Computed values

With PBEsol, we obtain for Sn₃SiGe₂N₈ (Pm) a mean separation ⟨d⟩ between silicon and its 4 closest neighbors of 1.795 Å and a mean separation ⟨d⟩ between tin and its 4 closest neighbors of 2.028 Å.
Calculations on Sn₂Si₃Ge₅ (C2) with PBEsol yield a mean separation ⟨d⟩ between silicon and its 4 closest neighbors of 2.410 Å.
Calculations on Ge₉Sn₂Si (Cm) with LDA yield a mean separation ⟨d⟩ between silicon and its 4 closest neighbors of 2.383 Å and a mean separation ⟨d⟩ between tin and its 4 closest neighbors of 2.584 Å.
With r2SCAN, we obtain for SiGe₃N₄O₂ (P1) a mean separation ⟨d⟩ between silicon and its 4 closest neighbors of 1.703 Å.
With PBEsol, we obtain for Mg₄Sn₂SiGeN₈ (P1) a mean separation ⟨d⟩ between silicon and its 4 closest neighbors of 1.778 Å.